| crystal | space group | method | lowest zone-center optical phonon frequency (MLIP, imaginary shown as negative) [cm-1] | highest Γ-point phonon frequency without LO-TO splitting (machine-learning potential) [cm-1] | minimum phonon frequency over cell-doubling q-points with a machine-learned interatomic potential (negative values denote imaginary frequencies) [cm-1] | largest imaginary phonon frequency from a machine-learning potential (given as negative, 0 if none) [cm-1] | maximum phonon frequency (machine-learning potential) [cm-1] | first moment of the normalised phonon DOS from a machine-learned potential [cm-1] |
|---|---|---|---|---|---|---|---|---|
| AlScYLaO6 | P4_2, #77 | a learned potential, harmonic, on a structure that the potential relaxed and DFT didn't | 64 | 728 | 58 | 0 | 758 | 367 |